crystal, space group, system, functional, equilibrium volume V0 (GGA-PBE) [Å^3/atom], PBE formation energy [eV atom⁻¹]
Ca2 F4 Sb1, P3̄m1, compare: mixture, DFT-PBE, 17.80, -3.321
Pa2Ru2Sn, P4/mbm, compare: mixture, DFT-PBE, 20.87, -0.582